First-principles data

When one Ti atom on free-standing monolayer 1H-TaS2 with two S vacancies, one in each face and as close as they can be (at the transition state for passing through) is calculated with rev-vdW-DF2, the out-of-plane distance from the centre plane of the sheet is 0.51 Å, the Q_B(Ti) is 0.87 e, the Hirshfeld-partitioned spin magnetization on Ti is 0.00 Bohr magnetons, the total spin moment M_tot is 0 Bohr magnetons, the d_min(Ti–Ta) is 2.45 Å and the d_min(Ti–S) is 2.52 Å.
When one Pb atom on free-standing monolayer 1T-ZrS2 with two S vacancies, one in each face and as close as they can be (where it lands) is calculated with r2SCAN+rVV10 (remark: this method missed its lab check), the out-of-plane distance from the centre plane of the sheet is 2.66 Å.
When one Au atom on free-standing 1L 1H-MoS₂ with a 21.8°-misoriented 5-7 tilt boundary with S-S bonds (at its deepest site) is calculated with r2SCAN+rVV10, the out-of-plane distance from the centre plane of the sheet is 1.08 Å, the Q_B(Au) is 0.00 e, the d_min(Au–S) is 2.29 Å and the d_min(Au–Mo) is 2.71 Å.
We ran r2SCAN+rVV10 on one antimony atom on free-standing graphene with a single carbon vacancy whose 3 rim atoms are replaced by nitrogen (at the transition state for passing through) and found that its out-of-plane distance from the centre plane of the sheet is 0.09 Å, its Q_B(Sb) is 1.95 e, its Hirshfeld-partitioned spin magnetization on Sb is 0.00 Bohr magnetons, its total spin moment M_tot is 0 Bohr magnetons, its d_min(Sb–N) is 1.99 Å and its d_min(Sb–C) is 2.00 Å.
We ran r2SCAN+rVV10 on one Ar atom on free-standing pristine hexagonal bilayer SiO2 (in its well within the opening) and found that its out-of-plane distance from the sheet's midplane is 0.00 Å, its Bader effective charge of Ar is -0.01 e, its distance from the guest Ar to the nearest O atom in the sheet is 3.09 Å, its distance from the guest Ar to the nearest Si atom in the sheet is 3.45 Å, its pore expansion (mean in-plane displacement of the nearest atoms away from the guest) is 0.01 Å and its largest sheet-atom displacement is 0.06 Å.
When Re adatom on free-standing 1H-TaS₂ monolayer with a Ta monovacancy (at its deepest site) is calculated with rev-vdW-DF2, the out-of-plane distance from the centre plane of the sheet is 0.00 Å, the Q_B(Re) is 0.84 e, the Hirshfeld-partitioned spin magnetization on Re is 0.00 Bohr magnetons, the total spin moment M_tot is 0 Bohr magnetons, the d_min(Re–S) is 2.43 Å and the d_min(Re–Ta) is 3.23 Å.
We ran r2SCAN+rVV10 on one Ru atom on free-standing monolayer 1H-MoS2 with Nb in place of one Mo (at the transition state for passing through) and found that its out-of-plane distance from the centre plane of the sheet is 0.29 Å, its Q_B(Ru) is 0.26 e, its Hirshfeld-partitioned spin magnetization on Ru is 0.29 Bohr magnetons, its total spin moment M_tot is 1 Bohr magnetons, its d_min(Ru–S) is 2.25 Å and its d_min(Ru–Mo) is 2.28 Å.
We ran r2SCAN+rVV10 on one Cd atom on free-standing graphene with a Stone-Wales defect (at the transition state for passing through) (remark: the atom heals the defect) and found that its out-of-plane distance from the centre plane of the sheet is 0.11 Å, its Q_B(Cd) is 0.95 e, its Hirshfeld-partitioned spin magnetization on Cd is 0.00 Bohr magnetons, its total spin moment M_tot is 0 Bohr magnetons, its d_min(Cd–C) is 1.97 Å and its deformation energy, E_def, of the 2D sheet is 8.74 eV.
We ran r2SCAN+rVV10 on Ni single atom on freestanding graphene with a one-hexagon pore whose 6 edge atoms are singly passivated by H (at the transition state for passing through) and found that its out-of-plane distance from the centre plane of the sheet is 0.37 Å, its Q_B(Ni) is 0.39 e, its Hirshfeld-partitioned spin magnetization on Ni is 0.35 Bohr magnetons, its total spin moment M_tot is 0 Bohr magnetons, its d_min(Ni–H) is 1.73 Å and its d_min(Ni–C) is 1.90 Å.
We ran r2SCAN+rVV10 on one Y atom on free-standing monolayer h-BN with a single B vacancy whose 3 rim atoms are replaced by O (where it lands) (remark: this method missed its lab check) and found that its out-of-plane distance from the centre plane of the sheet is 1.87 Å.
When one Ne atom on free-standing graphene with a 21.8° tilt boundary of pentagons and heptagons (in its physisorption well) is calculated with r2SCAN+rVV10, the out-of-plane distance from the sheet's midplane is 2.91 Å, the lateral distance from the defect center is 0.15 Å, the Bader effective charge of Ne is -0.01 e, the distance from the guest Ne to the nearest C atom in the sheet is 3.24 Å, the largest sheet-atom displacement is 0.03 Å and the net spin magnetic moment μ_s is 0.00 Bohr magnetons.
We ran r2SCAN+rVV10 on single Mo atom on freestanding pristine graphene (at the transition state for passing through) and found that its out-of-plane distance from the centre plane of the sheet is 0.49 Å, its Q_B(Mo) is 1.44 e, its d_min(Mo–C) is 1.94 Å and its deformation energy, E_def, of the 2D sheet is 13.12 eV.
We ran r2SCAN+rVV10 on a single Rh atom on free-standing graphene with an O-doped divacancy (4 rim C atoms replaced by O) (at its deepest site) and found that its out-of-plane distance from the centre plane of the sheet is 0.23 Å, its Q_B(Rh) is 0.68 e, its d_min(Rh–C) is 1.85 Å and its d_min(Rh–O) is 1.97 Å.
When free-standing pristine h-BN monolayer with one Mg adatom (at the transition state for passing through) is calculated with r2SCAN+rVV10, the out-of-plane distance from the centre plane of the sheet is 0.16 Å, the Q_B(Mg) is 1.69 e, the Hirshfeld-partitioned spin magnetization on Mg is 0.00 Bohr magnetons, the total spin moment M_tot is 0 Bohr magnetons, the d_min(Mg–N) is 1.83 Å and the deformation energy, E_def, of the 2D sheet is 12.35 eV.
When Rh adatom on free-standing single-layer 1H-MoS₂ containing three empty S columns about one ring (where it lands) is calculated with r2SCAN+rVV10 (remark: this method missed its lab check), the out-of-plane distance from the centre plane of the sheet is 1.50 Å.
When Pd single atom on freestanding graphene with a one-hexagon pore whose 6 edge atoms are singly passivated by H (where it lands) is calculated with r2SCAN+rVV10 (remark: this method missed its lab check), the out-of-plane distance from the centre plane of the sheet is 2.06 Å.